Computed values

Compound; Symmetry; System; Theory; Remark; Result
OsHBrCl5; Cm, #8; -; r2SCAN+D3(BJ); -; volume 24 Å³ per atom
Ca2PbBr6; -; neutral Br vacancy (next to 1 Ca and 2 Pb) in a sheet, 27-atom cell; GAM; doubtful; electron affinity (EA) 4.2 eV
SrMnF6; R-3m, #166; O-for-F substitution (O_F), 1-in-24 replacement; SOGGA; -; "net μ_spin per cell 11.01 μ_B; maximum site-projected spin moment 2.689 μ_B"
OsRuP4; P2/m, #10; Co-for-Ru substitution (Co_Ru), 1-in-8 replacement; PBEsol; -; "net μ_spin per cell 1 μ_B; maximum site-projected spin moment 0.579 μ_B"
Mg3Cd3Zn2Se8; P-4, #81; Hg-for-Cd substitution (Hg_Cd) (site 2 of 2), 1-in-6 replacement; LDA; doubtful: it includes the strain energy of another functional's geometry; substitution energy E_sub 0.7 eV
Rb2SrSnTe4; I-42m, #121; (001) surface, film 19.9 angstroms in thickness; BLYP; -; ionization energy 4.9 eV
Ga7Al3; C2/m, #12; (110) surface, film 7.7 angstroms in thickness; HSE06; -; theoretical band gap 0.0 eV
Y2Co2Zn; P4/mbm, #127; Ag-for-Zn substitution (Ag_Zn), 1-in-6 replacement; HSE06; -; density of states within about 0.4 eV of the Fermi energy 0.533 states/eV per atom
Na2SrO2; P-3m1, #164; neutral Na monovacancy (V_Na), 45-atom supercell, referenced to the pure elements; optB88-vdW; doubtful: it includes the strain energy of another functional's geometry; E_f 2.5 eV
cubic double perovskite strontium aluminum niobate; -; Au-for-Al substitution (Au_Al), 1-in-4 replacement; r²SCAN; -; "unit-cell edge length a 7.879 Å; average distance from the dopant site to its 6 nearest neighbors 2.090 Å; volume change per atom 3.571 %"
InAt3; C2/m, #12; nanosheet, layer count 1; PET-MAD-S 1.6+D3(BJ) (machine-learned potential); -; cleavage energy 0.3 J m⁻²
Ba4AsSe2; P21/m, #11; neutral antisite Se on the As sublattice (Se_As), 28-atom supercell, referenced to the pure elements; N12; doubtful: it includes the strain energy of another functional's geometry; E_f -1.0 eV
Ba2Y2O5; C2/m; (010) surface, 8.5 Å film; HSE06; -; "mean nearest-neighbour distance 2.287 Å; film thickness (nucleus to nucleus) 6.680 Å; separation of the closest pair of atoms 2.144 Å"
PNO; Cc, #9; S-for-O substitution (S_O), 1-in-12 replacement; EV93; -; "theoretical max. energy gap near EF 4.912 eV; theoretical occupied-unoccupied gap 4.912 eV"
Hf2Pt2Se3Te5; Cm; -; rVV10; -; density of states within about 0.4 eV of the Fermi energy 0.251 states/eV per atom
TiCo; Cmcm; -; r2SCAN+rVV10; -; density of states within about 0.2 eV of the Fermi energy 0.455 states/eV per atom